Formula  Symmetry  Case  Method  Magnetic moment [μB per atom]
Sr3Fe2O5Br2  I4/mmm  +0.75% uniaxial strain along [001]  LDA  0.6